Crystal, Space group, Functional, Remark, Resistivity ρ at 300 K [micro-ohm cm]
BaMg2PtAu, "I4mm, #107", r2SCAN, -, 13.5
Ti2NbW3N6, "R3, #146", r2SCAN, "doubtful: differences from other cells or methods may come from unequal k-meshes, smearings or other settings", 28.6
TaWMo2C4, "Pmm2, #25", r2SCAN, -, 19.8
SrPd3Au2, "P6/mmm, #191", PBEsol, -, 17.3